Calculations on the reaction CoCl* → Co* + Cl* on Si-terminated CoSi2(111) precovered with 2.7 Co per nm² (surface cell area 1.12 nm²) with r²SCAN+rVV10//rev-vdW-DF2 (remark: the same calculation in rev-vdW-DF2 missed its lab check on clean surfaces' barriers; may include the slab's own magnetism; the program warned about an electronic state; the top lies below the separated reactants or products) yield an E_a from the adsorbed reactant of 0.06 eV, a transition-state energy relative to the separately adsorbed products of -0.14 eV and a TS energy shift, covered minus clean surface, gas-referenced of 0.01 eV. With optB88-vdW//rev-vdW-DF2, we obtain for iodine transfer from adsorbed SiCl₃I to the Si-terminated HfSi(210) surface (b < c < a setting) to form adsorbed SiCl₃ (remark: the same calculation in rev-vdW-DF2 missed its lab check; an adsorbate has partly split; the barrier may be too low, as DFT didn't follow the whole path; it probably has a faster way to split) an E_a from the adsorbed reactant of 0.15 eV. Calculations on the reaction CH3CC* → CH2CC* + H* on Co(0001) with r²SCAN+rVV10//rev-vdW-DF2 (remark: the same calculation in rev-vdW-DF2 missed its lab check) yield an E_a from the adsorbed reactant of 0.76 eV. With r²SCAN+rVV10//rev-vdW-DF2, we obtain for the reaction CHNH* → CH* + NH* on Si/Ti-terminated Ti5Si3(0001) (remark: the same calculation in rev-vdW-DF2 missed its lab check; run without spin, with rev-vdW-DF2's change with spin added; the program warned about an electronic state) an E_a from the adsorbed reactant of 1.04 eV. Calculations on the reaction Ru(CH2CHCHCH2)(PhEt)* → Ru(CH2CHCHCH)(PhEt)* + H* on Ru(10-11) (PhEt: ethylbenzene) with RPBE//rev-vdW-DF2 (remark: the barrier may be far too high, as the path may not begin at the reactant's lowest pose) yield an E_a from the adsorbed reactant of 0.83 eV and an apparent activation barrier, referenced to the gas-phase reactant of -1.13 eV. With rev-vdW-DF2, we obtain for *ScHI₂ → *ScI₂ + *H on the Al/Sc-terminated Al₃Sc(111) facet (remark: this method missed its lab check) an E_a from the adsorbed reactant of 0.18 eV. With r²SCAN+rVV10//rev-vdW-DF2, we obtain for dissociation of adsorbed CCCCC into adsorbed CCCC and adsorbed C on the Si-terminated (112) surface of tetragonal MoSi₂ (remark: the same calculation in rev-vdW-DF2 missed its lab check; the surface itself rearranges) an E_a from the adsorbed reactant of 2.04 eV. With RPBE//rev-vdW-DF2, we obtain for the surface reaction SiI₂CH₃_ads → CH₃_ads + SiI₂_ads over Mo(110) (remark: a reactant or product has no intact minimum; further bonds break past the saddle) an E_a from the adsorbed reactant of 1.25 eV. With r²SCAN+rVV10//rev-vdW-DF2, we obtain for *SiClF → *SiF + *Cl on NbSi₂(101̄2) (Si-terminated) (remark: the same calculation in rev-vdW-DF2 missed its lab check) an E_a from the adsorbed reactant of 0.27 eV. Calculations on the reaction AlH2(N(CH3)2)* → AlH(N(CH3)2)* + H* on Al-terminated γ-TiAl(110) with rev-vdW-DF2 (remark: this method missed its lab check; the saddle is mainly another motion than the bond's breaking) yield an E_a from the adsorbed reactant of 0.12 eV and an apparent activation barrier, referenced to the gas-phase reactant of -2.15 eV. Calculations on the reaction AlH2(N(CH3)3)* → AlH2* + N(CH3)3* on Cu(111) with optB88-vdW//rev-vdW-DF2 (remark: the same calculation in rev-vdW-DF2 missed its lab check) yield an E_a from the adsorbed reactant of 0.77 eV. Calculations on the reaction Al(dmap)Cl* → AlCl* + dmap* on Al/Ni-terminated NiAl(110) (dmap: 1-dimethylamino-2-propoxide) with r²SCAN+rVV10//rev-vdW-DF2 (remark: the same calculation in rev-vdW-DF2 missed its lab check; DFT didn't follow the whole path) yield an E_a from the adsorbed reactant of 1.36 eV. Calculations on conversion of the ring species cyclo[C(CHC)CCHCHCH]* to cyclo[C(CHC)CCCHCH]* with release of H* onto Rh(211) with optB88-vdW//rev-vdW-DF2 (remark: the same calculation in rev-vdW-DF2 missed its lab check) yield an E_a from the adsorbed reactant of 0.75 eV. Calculations on cleavage of hydrogen from surface-bound CH₃CHCH₂N(CH₃)CH₃, with CH₃N(CH₃)CH₂CHCH₂ and H both staying adsorbed, on θ-CuAl₂(001) terminated by aluminum with optB88-vdW//rev-vdW-DF2 (remark: the same calculation in rev-vdW-DF2 missed its lab check) yield an E_a from the adsorbed reactant of 1.50 eV. Calculations on the reaction HCOOH* → HCO* + OH* on Ni(111) with optB88-vdW//rev-vdW-DF2 (remark: the same calculation in rev-vdW-DF2 missed its lab check) yield an E_a from the adsorbed reactant of 0.71 eV and an apparent activation barrier, referenced to the gas-phase reactant of -0.01 eV. Calculations on the adsorbed-state dissociation Al(CH₃CH(CH₂)CH₃)Cl₂* → AlCl₂* + CH₃CH(CH₂)CH₃* on IrAl(110) terminated by both Al and Ir with r²SCAN+rVV10//rev-vdW-DF2 (remark: the same calculation in rev-vdW-DF2 missed its lab check; an earlier saddle may be higher; the top lies below the separated reactants or products) yield an E_a from the adsorbed reactant of -0.02 eV and an apparent activation barrier, referenced to the gas-phase reactant of -2.42 eV.